Computed values

With rev-vdW-DF2//r2SCAN+rVV10, we obtain for ClF3 adsorbed on OH-terminated amorphous HfO2 (6.7 OH nm⁻²) (coverage 0.84 per nm², reacted: split into FCl (unbound) and 2 × F (on Hf), 2 Cl-F bonds opened) (remark: not checked against measurements; one small patch, and a learned potential made the glass; other products may be lower) a reaction energy for chemisorption from the gas, with reaction at the surface (negative = exothermic) of -2.80 eV. With r2SCAN-D4//ωB97X-D3(BJ), we obtain for gaseous In(OSiH3) (name: (siloxo)indium) (remark: not checked against measurements) an ionisation energy (vertical) of 9.43 eV, an adiabatic ionization energy of 9.08 eV, a vertical EA of 0.36 eV, an adiabatic electron affinity of 0.48 eV and a vertical detachment energy (VDE) of the anion of 0.62 eV. Calculations on InF(OH) → InF + OH (gas phase) with ωB97M-V//ωB97X-D3(BJ) (remark: not checked against measurements) yield a BDE at 0 K of 1.49 eV. With PBEsol, we obtain for the band of the O-H stretch of OH bonded to Si (2 modes per cell) at the reacting site before the step Hf-O-H* + HfCl4 → Hf-O-HfCl3* + HCl (earlier: HfCl4 binds at O-H and loses Cl as HCl, then H2O replaces the grafted group's Cl with OH, releasing HCl (three times)) on α-cristobalite SiO2(101) with a single-silanol density of 4.9 nm⁻² (simulation cell of 1.6 nm²) (remark: such values missed their lab check in r2SCAN+rVV10) an intensity-weighted band centre (harmonic) of 3638 cm^-1. Calculations on the bimolecular oxidative-addition reaction between Ir(CH2CHCH2)(CO)3(g) and HCl(g) producing IrH(CH2CHCH2)Cl(CO)3(g) with transition-state theory with Eckart tunneling on PW6B95-D3(BJ)//ωB97X-D3(BJ) (remark: the same calculation in ωB97M-V missed its lab check on rates; may be far slower at low pressure) yield a log₁₀[k∞(100 °C)/(cm³ molec⁻¹ s⁻¹)] of -26.9, a log₁₀[k∞(200 °C)/(cm³ molec⁻¹ s⁻¹)] of -23.9, a log₁₀[k∞(300 °C)/(cm³ molec⁻¹ s⁻¹)] of -21.9 and a log₁₀[k∞(400 °C)/(cm³ molec⁻¹ s⁻¹)] of -20.5. With rev-vdW-DF2, we obtain for atomic Si adsorbed on Mo(110) precovered with 12.5 C per nm² (1.12 nm² cell) (remark: the surface itself rearranges; the layer rearranges into a lower form than its reference; the layer has a lower arrangement that the search missed; may include a further rebuilding of the surface) a net Bader charge of the adsorbate of -0.42 e, a work function shift upon adsorption of 0.29 eV and a highest harmonic wavenumber of the adsorbate of 365 cm^-1. With B2GP-PLYP-D3(BJ)//ωB97X-D3(BJ), we obtain for the gas-phase ion-pair formation e⁻ + ZnH(NH2) → Zn(NH2)⁺ + H⁻ + e⁻ (remark: not checked against measurements) a 0 K thermochemical threshold energy of 10.83 eV. Calculations on adsorbed MoO(OH)Br2 on silicon-terminated MoSi2(10-11) (hexagonal polymorph) with rev-vdW-DF2 (remark: this method missed its lab check) yield a ΔEf [Mo(s), HBr(g), H2O(g), H2(g) reference] of -3.78 eV.